Simulation summary

According to N12, ZnMg4S4Se (#1) has an electron effective mass of 0.25 m_e.
According to rVV10, C6H5BrN2 (#2) (under 4 GPa pressure) (remark: doubtful) has an electron effective mass of 1.34 m_e.
At the r2SCAN level, SnSr2O4 (#14) (uniaxially strained by +1.6% along [010]) shows an electron effective mass of 0.41 m_e.
According to r²SCAN+D3(BJ), As2S2Se (#166) (remark: doubtful) has an electron effective mass of 0.19 m_e.
At the r2SCAN level, RbIBr2 (R-3m) (+2.4% uniaxial strain along [0001], other dimensions held) shows an electron effective mass of 0.84 m_e.
At the MS0 level, PbSrSbBr (R3m) shows an electron effective mass of 0.22 m_e.
According to r2SCAN, AlGeTaO6 (#102) (+3% uniaxial deformation along [001], cell otherwise fixed) has an electron effective mass of 0.74 m_e.
According to HISS, Hf2SrBaO6 (#160) (in the BaSrTi2O6 lattice) has an electron effective mass of 0.41 m_e.
At the HLE17 level, Nb2TaSe6H3 (#9) (remark: doubtful) shows an electron effective mass of 0.77 m_e.
At the HISS level, CI2Se4 (#33) (under 4 GPa pressure) shows an electron effective mass of 0.36 m_e.
According to PBEsol, pyrite-type SiN2 (uniaxially strained by +2.4% along [001]) has an electron effective mass of 0.63 m_e.
At the LDA level, C6H14O5 (C2) shows an electron effective mass of 3.16 m_e.